InGaBSb3 (Imm2, #44) was studied in PET-MAD-S 1.6 (machine-learned potential) (remark: without LO-TO splitting), where its highest Γ-point phonon frequency equals 497 1/cm.